DFT results

SnS-type Janus monolayer Pb2STe having Pb–S atoms on the top face and Pb–Te atoms on the bottom face, uniform polarization reversal, lattice kept fixed, s = all-atom arc length along the path by r2SCAN+rVV10 (remark: not checked against measurements) => ferroelectric displacement of the metal ions along armchair at s = 0.12 Å 0.24 Å, ferroelectric displacement of the metal ions along armchair at s = 0.23 Å 0.19 Å, ferroelectric displacement of the metal ions along armchair at s = 0.37 Å 0.10 Å, ferroelectric displacement of the metal ions along armchair at s = 0.5 Å 0.01 Å, ferroelectric displacement of the metal ions along armchair at s = 0.59 Å -0.05 Å, ferroelectric displacement of the metal ions along armchair at s = 0.71 Å -0.13 Å